Relaxed structures from a DFT study of the reaction O-SnMe(NMe2)2* + O3 → O-Sn(NMe2)2(OOOMe)* (oxidant's insertion; following O-H* + SnMe(NMe2)3 → O-SnMe(NMe2)2* + HNMe2; the grafted Sn is bonded to one O of the surface) on α-cristobalite SiO2(101) with 4.9 single silanols per nm²

They can include metastable forms and reference structures, such as a clean host or a free molecule. Learned potentials proposed many of the starting structures, and made any amorphous part.

A slab (C5H30N2O67Si32Sn), relaxed in r2SCAN+rVV10 with the first 40 atoms held:
137
Lattice="12.8567 0 0 -2.0524 12.6918 0 0 0 27.5" pbc="T T F"
H 7.08 2.814 6
H 3.353 5.987 6
H -0.375 9.16 6
H 8.755 12.333 6
H 1.73 0.184 6.474
H 10.859 3.357 6.474
H 7.132 6.53 6.474
H 3.405 9.703 6.474
O 5.86 1.102 7.332
O 2.133 4.275 7.332
O 11.262 7.448 7.332
O 7.535 10.621 7.332
Si 6.589 2.542 7.355
Si 2.862 5.715 7.355
Si -0.866 8.888 7.355
Si 8.264 12.061 7.355
Si 2.254 0.294 7.843
O 9.266 0.518 7.774
Si 11.383 3.467 7.843
O 5.539 3.691 7.774
Si 7.656 6.64 7.843
O 1.812 6.864 7.774
Si 3.929 9.813 7.843
O 10.942 10.037 7.774
O 0 2.816 7.898
O 9.129 5.989 7.898
O 5.402 9.162 7.898
O 1.675 12.335 7.898
Si 5.232 0.017 8.345
O 2.383 1.84 8.29
Si 1.505 3.19 8.345
O 11.512 5.013 8.29
Si 10.634 6.363 8.345
O 7.785 8.186 8.29
Si 6.907 9.536 8.345
O 4.058 11.358 8.29
O 7.806 2.577 8.414
O 4.078 5.75 8.414
O 0.351 8.923 8.414
O 9.48 12.096 8.414
Si 10.776 11.239 8.845
Si 9.11 1.721 8.851
O 10.408 2.681 8.863
Si 5.376 4.889 8.853
O 6.679 5.846 8.865
Si 1.651 8.067 8.857
O 2.954 9.021 8.864
O -0.774 12.188 8.866
O 1.521 3.856 9.807
O 10.678 7.009 9.82
O 6.921 10.177 9.826
O 5.235 0.616 9.851
O 5.184 4.288 10.341
O 10.526 10.659 10.33
O 8.956 1.156 10.355
O 1.472 7.518 10.371
O 0.13 2.146 11.233
O 9.205 5.339 11.206
Si 9.993 6.752 11.249
O 5.452 8.519 11.227
Si 4.594 0.386 11.319
Si 0.874 3.586 11.251
Si 6.248 9.931 11.268
O 1.729 11.674 11.313
O -0.175 4.768 11.596
O 8.969 7.953 11.576
O 5.252 11.144 11.628
O 3.6 1.612 11.669
Si 11.04 10.846 11.848
Si 9.43 1.379 11.889
Si 5.666 4.511 11.872
Si 1.927 7.706 11.916
O -0.361 10.175 12.01
O 7.146 3.914 12.117
O 10.903 0.781 12.165
O 5.781 6.085 12.2
O 3.4 7.105 12.178
O -1.66 12.4 12.249
O 9.54 2.948 12.266
O 2.055 3.653 12.343
O 5.756 0.37 12.447
Si 12.465 1.116 12.38
Si 8.686 4.311 12.352
O 11.142 6.764 12.393
Si 4.961 7.464 12.361
O 2.008 9.258 12.363
O 7.413 9.914 12.393
Si 1.143 10.628 12.407
Si -0.396 5.89 12.741
Si 8.739 9.063 12.732
O 8.362 0.615 12.819
Si 3.34 2.767 12.783
O 0.871 6.891 12.842
O 9.997 10.075 12.824
Si 5.075 12.26 12.795
O 4.638 3.741 12.855
O -0.108 1.793 13.835
O 8.896 5.033 13.806
O 5.233 8.098 13.831
O 1.181 11.319 13.853
H 0.829 1.83 14.096
H 6.154 8.273 14.068
O 2.886 2.161 14.203
H 9.798 4.985 14.153
O -0.748 5.173 14.163
H 8.653 7.366 14.187
O 8.455 8.311 14.152
H -0.377 4.297 14.318
H -0.967 8.741 14.264
O 5.027 11.629 14.272
H 4.442 10.903 14.592
H 3.418 1.511 14.772
H 2.502 8.435 15.01
H -1.441 10.222 15.137
C -1.125 9.185 15.247
H 6.103 0.765 15.341
Sn 1.768 11.375 15.708
H 5.41 2.318 15.838
H 11.003 8.609 15.817
H 4.021 8.154 15.851
C 3.075 8.693 15.899
O 0.156 9.116 15.878
N 3.375 10.131 15.914
N 4.098 0.698 16.016
C 5.456 1.248 16.07
H 2.517 8.37 16.784
O 0.167 11.159 16.932
H 2.244 0.894 17.021
H 3.265 2.339 17.004
H 5.161 9.926 16.978
H 5.907 1.142 17.065
C 3.272 1.249 17.1
C 4.216 10.47 17.071
H 4.45 11.535 17.075
O 0.071 9.743 17.165
H 3.759 10.193 18.03
H 3.653 0.992 18.095

A slab (C5H30N2O67Si32Sn), relaxed in r2SCAN+rVV10 with the first 40 atoms held:
137
Lattice="12.8567 0 0 -2.0524 12.6918 0 0 0 27.5" pbc="T T F"
H 7.08 2.814 6
H 3.353 5.987 6
H -0.375 9.16 6
H 8.755 12.333 6
H 1.73 0.184 6.474
H 10.859 3.357 6.474
H 7.132 6.53 6.474
H 3.405 9.703 6.474
O 5.86 1.102 7.332
O 2.133 4.275 7.332
O 11.262 7.448 7.332
O 7.535 10.621 7.332
Si 6.589 2.542 7.355
Si 2.862 5.715 7.355
Si -0.866 8.888 7.355
Si 8.264 12.061 7.355
Si 2.254 0.294 7.843
O 9.266 0.518 7.774
Si 11.383 3.467 7.843
O 5.539 3.691 7.774
Si 7.656 6.64 7.843
O 1.812 6.864 7.774
Si 3.929 9.813 7.843
O 10.942 10.037 7.774
O 0 2.816 7.898
O 9.129 5.989 7.898
O 5.402 9.162 7.898
O 1.675 12.335 7.898
Si 5.232 0.017 8.345
O 2.383 1.84 8.29
Si 1.505 3.19 8.345
O 11.512 5.013 8.29
Si 10.634 6.363 8.345
O 7.785 8.186 8.29
Si 6.907 9.536 8.345
O 4.058 11.358 8.29
O 7.806 2.577 8.414
O 4.078 5.75 8.414
O 0.351 8.923 8.414
O 9.48 12.096 8.414
Si 10.78 11.238 8.849
Si 9.107 1.719 8.854
O 10.407 2.677 8.864
Si 5.377 4.889 8.853
O 6.678 5.847 8.864
Si 1.652 8.066 8.856
O 2.954 9.022 8.863
O -0.776 12.194 8.865
O 5.215 0.68 9.815
O 1.522 3.842 9.816
O 10.662 7.001 9.825
O 6.914 10.182 9.825
O 5.191 4.29 10.343
O 10.577 10.645 10.336
O 8.94 1.145 10.357
O 1.481 7.509 10.364
O 9.206 5.336 11.24
O 5.49 8.504 11.249
O 1.754 11.699 11.25
Si 4.567 0.436 11.272
O 0.084 2.183 11.255
Si 0.863 3.604 11.263
Si 9.991 6.753 11.265
Si 6.265 9.924 11.276
O -0.157 4.814 11.592
O 8.968 7.957 11.597
O 3.556 1.629 11.667
O 5.235 11.11 11.652
Si 9.419 1.356 11.893
Si 5.668 4.505 11.876
Si 1.948 7.724 11.902
Si 11.083 10.857 11.859
O 7.143 3.899 12.13
O -0.307 10.234 12.082
O 10.89 0.756 12.161
O 5.792 6.074 12.218
O 3.416 7.107 12.171
O -1.654 12.424 12.22
O 5.782 0.462 12.341
O 9.526 2.922 12.271
O 2.062 9.285 12.299
Si 12.447 1.12 12.382
O 2.028 3.649 12.376
Si 8.685 4.294 12.374
O 11.144 6.782 12.4
Si 4.975 7.454 12.379
O 7.441 9.953 12.386
Si 1.223 10.669 12.394
Si -0.38 5.93 12.746
Si 8.759 9.088 12.737
Si 5.027 12.28 12.747
O 8.361 0.569 12.834
Si 3.324 2.773 12.805
O 4.629 3.741 12.849
O 0.885 6.935 12.84
O 10.035 10.077 12.821
O 8.897 4.983 13.839
O 1.399 11.377 13.818
O -0.145 1.756 13.856
O 5.241 8.086 13.853
H 6.166 8.172 14.12
H 0.776 1.753 14.163
O 2.927 2.163 14.237
H 9.8 4.938 14.183
O -0.721 5.211 14.168
O 8.425 8.376 14.167
O 4.702 11.676 14.224
H 8.766 7.485 14.304
H 6.035 1.526 14.377
H -0.284 4.376 14.365
H 4.554 10.717 14.432
H 3.559 1.647 14.837
H 1.998 8.693 14.943
H -1.836 11.724 14.864
H -0.918 10.207 15.165
C 5.881 1.614 15.448
C -1.69 10.882 15.543
Sn 2.36 11.593 15.511
H 3.398 7.841 15.596
H 5.75 2.678 15.671
N 3.522 9.916 15.737
H 10.233 10.337 15.674
C 2.725 8.687 15.756
N 4.652 0.922 15.86
H 6.774 1.261 15.973
H 2.187 8.545 16.701
H 5.152 9.095 16.75
H 5.068 10.861 16.818
O -1.356 11.348 16.846
O -0.165 12.088 16.761
C 4.471 9.947 16.852
O 0.937 11.116 16.852
C 4.319 1.295 17.247
H 4.108 2.368 17.266
H 3.435 0.767 17.596
H 3.988 9.874 17.835
H 5.148 1.1 17.938

A slab (C5H30N2O67Si32Sn), relaxed in r2SCAN+rVV10 with the first 40 atoms held:
137
Lattice="12.8567 0 0 -2.0524 12.6918 0 0 0 27.5" pbc="T T F"
H 7.08 2.814 6
H 3.353 5.987 6
H -0.375 9.16 6
H 8.755 12.333 6
H 1.73 0.184 6.474
H 10.859 3.357 6.474
H 7.132 6.53 6.474
H 3.405 9.703 6.474
O 5.86 1.102 7.332
O 2.133 4.275 7.332
O 11.262 7.448 7.332
O 7.535 10.621 7.332
Si 6.589 2.542 7.355
Si 2.862 5.715 7.355
Si -0.866 8.888 7.355
Si 8.264 12.061 7.355
Si 2.254 0.294 7.843
O 9.266 0.518 7.774
Si 11.383 3.467 7.843
O 5.539 3.691 7.774
Si 7.656 6.64 7.843
O 1.812 6.864 7.774
Si 3.929 9.813 7.843
O 10.942 10.037 7.774
O 0 2.816 7.898
O 9.129 5.989 7.898
O 5.402 9.162 7.898
O 1.675 12.335 7.898
Si 5.232 0.017 8.345
O 2.383 1.84 8.29
Si 1.505 3.19 8.345
O 11.512 5.013 8.29
Si 10.634 6.363 8.345
O 7.785 8.186 8.29
Si 6.907 9.536 8.345
O 4.058 11.358 8.29
O 7.806 2.577 8.414
O 4.078 5.75 8.414
O 0.351 8.923 8.414
O 9.48 12.096 8.414
Si 10.774 11.238 8.849
Si 9.109 1.721 8.853
O 10.408 2.679 8.863
Si 5.376 4.89 8.853
O 6.679 5.846 8.865
Si 1.651 8.067 8.854
O 2.954 9.02 8.864
O -0.774 12.187 8.866
O 5.241 0.626 9.847
O 1.522 3.854 9.807
O 10.679 7.005 9.823
O 6.929 10.169 9.828
O 5.181 4.294 10.343
O 10.517 10.666 10.336
O 8.949 1.159 10.358
O 1.469 7.511 10.363
O 0.141 2.124 11.223
Si 0.878 3.566 11.248
O 9.218 5.324 11.205
O 5.479 8.509 11.25
Si 4.601 0.378 11.312
Si 10.001 6.74 11.254
Si 6.27 9.923 11.277
O 1.748 11.659 11.273
O -0.182 4.739 11.597
O 8.975 7.936 11.59
O 5.266 11.133 11.625
O 3.603 1.594 11.681
Si 9.429 1.368 11.892
Si 5.668 4.507 11.873
Si 1.932 7.698 11.904
Si 11.042 10.836 11.855
O -0.352 10.171 11.98
O 7.149 3.906 12.104
O 10.905 0.772 12.151
O 5.785 6.077 12.22
O 3.407 7.1 12.159
O 9.538 2.935 12.282
O 2.06 3.641 12.337
O -1.66 12.39 12.265
O 5.761 0.351 12.444
Si 12.465 1.105 12.377
Si 8.687 4.301 12.351
O 11.153 6.746 12.396
Si 4.964 7.457 12.374
O 2.004 9.249 12.355
O 7.438 9.913 12.397
Si 1.149 10.63 12.375
Si -0.384 5.87 12.735
Si 8.755 9.049 12.748
O 8.368 0.595 12.825
Si 3.344 2.759 12.786
O 0.888 6.866 12.828
O 10.024 10.046 12.838
Si 5.079 12.243 12.795
O 4.645 3.73 12.853
O -0.124 1.807 13.824
O 8.882 5.032 13.803
O 1.191 11.349 13.802
O 5.194 8.082 13.856
H 0.802 1.807 14.12
H 6.103 8.293 14.105
O 2.892 2.174 14.214
H 9.777 4.979 14.165
O -0.707 5.163 14.17
H 8.617 7.34 14.178
O 8.459 8.293 14.162
H -0.664 8.912 14.209
H -0.384 4.261 14.291
O 5.031 11.59 14.266
H 4.344 10.968 14.59
H 3.451 1.584 14.817
H 2.233 8.67 14.864
C -0.668 8.554 15.24
H -0.041 7.669 15.344
H 6.133 0.63 15.358
H 11.17 8.321 15.557
H 3.72 8.249 15.697
Sn 1.569 11.522 15.701
H 5.597 2.265 15.778
C 2.796 8.821 15.785
N 3.139 10.236 15.94
N 4.144 0.786 16.07
C 5.546 1.209 16.068
O -0.1 9.514 16.125
O -1.029 10.679 16.063
H 2.213 8.433 16.63
O -0.255 11.714 16.589
H 3.496 2.531 17.024
H 4.918 9.921 16.987
H 6.006 1.114 17.059
H 2.349 1.189 17.115
C 3.971 10.451 17.127
C 3.405 1.448 17.154
H 4.202 11.51 17.246
H 3.508 10.079 18.05
H 3.8 1.192 18.145

A slab (C5H30N2O67Si32Sn), relaxed in r2SCAN+rVV10 with the first 40 atoms held:
137
Lattice="12.8567 0 0 -2.0524 12.6918 0 0 0 27.5" pbc="T T F"
H 7.08 2.814 6
H 3.353 5.987 6
H -0.375 9.16 6
H 8.755 12.333 6
H 1.73 0.184 6.474
H 10.859 3.357 6.474
H 7.132 6.53 6.474
H 3.405 9.703 6.474
O 5.86 1.102 7.332
O 2.133 4.275 7.332
O 11.262 7.448 7.332
O 7.535 10.621 7.332
Si 6.589 2.542 7.355
Si 2.862 5.715 7.355
Si -0.866 8.888 7.355
Si 8.264 12.061 7.355
Si 2.254 0.294 7.843
O 9.266 0.518 7.774
Si 11.383 3.467 7.843
O 5.539 3.691 7.774
Si 7.656 6.64 7.843
O 1.812 6.864 7.774
Si 3.929 9.813 7.843
O 10.942 10.037 7.774
O 0 2.816 7.898
O 9.129 5.989 7.898
O 5.402 9.162 7.898
O 1.675 12.335 7.898
Si 5.232 0.017 8.345
O 2.383 1.84 8.29
Si 1.505 3.19 8.345
O 11.512 5.013 8.29
Si 10.634 6.363 8.345
O 7.785 8.186 8.29
Si 6.907 9.536 8.345
O 4.058 11.358 8.29
O 7.806 2.577 8.414
O 4.078 5.75 8.414
O 0.351 8.923 8.414
O 9.48 12.096 8.414
Si 10.776 11.239 8.845
Si 9.11 1.721 8.851
O 10.408 2.68 8.862
Si 5.376 4.889 8.853
O 6.679 5.846 8.865
Si 1.651 8.067 8.857
O 2.954 9.021 8.863
O -0.774 12.189 8.866
O 1.519 3.855 9.807
O 10.678 7.009 9.82
O 6.921 10.178 9.825
O 5.234 0.616 9.851
O 5.183 4.288 10.341
O 10.527 10.658 10.33
O 8.956 1.155 10.355
O 1.472 7.517 10.37
O 0.133 2.144 11.234
O 9.209 5.336 11.205
Si 9.995 6.75 11.25
O 5.457 8.516 11.225
Si 4.595 0.384 11.319
Si 0.876 3.584 11.253
Si 6.25 9.93 11.269
O 1.731 11.672 11.312
O -0.174 4.765 11.6
O 8.968 7.949 11.578
O 5.252 11.14 11.632
O 3.601 1.609 11.671
Si 11.042 10.843 11.848
Si 9.431 1.377 11.889
Si 5.668 4.509 11.871
Si 1.93 7.704 11.914
O -0.358 10.173 12.009
O 7.148 3.912 12.113
O 10.905 0.778 12.161
O 5.784 6.083 12.201
O 3.404 7.103 12.173
O -1.658 12.398 12.248
O 9.542 2.945 12.267
O 2.059 3.653 12.342
O 5.759 0.369 12.446
Si 12.466 1.113 12.38
Si 8.688 4.308 12.351
O 11.144 6.765 12.392
Si 4.964 7.462 12.36
O 2.011 9.255 12.362
O 7.416 9.913 12.392
Si 1.146 10.625 12.406
Si -0.394 5.89 12.742
Si 8.74 9.061 12.733
O 8.364 0.612 12.818
Si 3.342 2.765 12.784
O 0.875 6.889 12.84
O 10 10.071 12.823
Si 5.077 12.259 12.798
O 4.641 3.738 12.854
O -0.109 1.787 13.836
O 8.895 5.032 13.805
O 5.233 8.098 13.829
O 1.187 11.317 13.852
H 0.828 1.827 14.096
H 6.152 8.273 14.068
O 2.888 2.162 14.204
H 9.796 4.981 14.156
O -0.75 5.181 14.167
H 8.652 7.367 14.189
O 8.456 8.312 14.154
H -0.962 8.723 14.245
H -0.365 4.313 14.335
O 5.028 11.631 14.276
H 4.445 10.904 14.597
H 3.412 1.506 14.771
H 2.531 8.422 15.008
C -1.119 9.139 15.24
H -1.462 10.17 15.157
H 6.093 0.758 15.364
Sn 1.764 11.361 15.709
H 11.029 8.532 15.804
H 5.39 2.309 15.855
H 4.041 8.156 15.87
C 3.09 8.687 15.904
O 0.17 9.087 15.856
N 3.379 10.128 15.919
N 4.082 0.683 16.024
C 5.438 1.24 16.088
H 2.523 8.363 16.783
O 0.162 11.123 16.927
H 2.222 0.864 17.017
H 3.228 2.319 17.005
H 5.167 9.946 16.983
H 5.882 1.135 17.086
C 3.245 1.229 17.102
O 0.086 9.703 17.149
C 4.213 10.474 17.077
H 4.431 11.542 17.088
H 3.76 10.186 18.034
H 3.623 0.977 18.099
